First-principles data

| Compound | Symmetry | Method | Independent-particle birefringence Δn in the long-wavelength limit | Static refractive index in the independent-particle approximation | measured |
|---|---|---|---|---|---|
| AlSbO4 | #113 | r2SCAN with independent particles and G0W0's gap, at long wavelengths | 0.073 | 1.83 | - |
| Ca2AuO3 | #12 | r2SCAN with independent particles and HSE06's gap, at long wavelengths | 0.566 | 2.47 | - |
| SiF2 | #63 | r2SCAN with independent particles and HSE06's gap, at long wavelengths | 0.534 | 1.62 | - |
| rutile-type ZrO2 | P42/mnm | r2SCAN with independent particles and G0W0's gap, at long wavelengths | 0.108 | 2.03 | ZrO2 (baddeleyite, P21/c): size of the birefringence 0.07 (single crystal, at 589 nm); ZrO2 (cubic, Fm-3m): refractive index 2.2536 (at 361.051 nm, 298 K, yttria-stabilised cubic zirconia) |